| Compound | Case | Theory | Remark | Shortest Cl–Hf bond length to the surface [Å] | Longest Cl–Hf(surf) bond length [Å] | Height above the topmost non-hydrogen atom of the adsorbate-free surface [Å] |
|---|---|---|---|---|---|---|
| amorphous HfO2 surface with F at an areal density of 6.7 atoms/nm² | Cl atom (bonded to 2 Hf of the surface) of reacted SiCl4 (split into Cl3Si (on O) and Cl (on Hf)), adsorption density 0.84 nm⁻² | r2SCAN+rVV10 | one small patch, and a learned potential made the glass; the surface is metastable, as it has a lower form; other products may be lower | 2.65 | 2.72 | -0.9 |